formula & space group & case & functional & calculated band gap [eV] \\
\hline
InAl$_2$As$_3$ & #44 & at 1 GPa & SCAN & 1.58 \\
InGa3P4 & Pm & at 1.5 GPa & LDA+SOC & 0.93 \\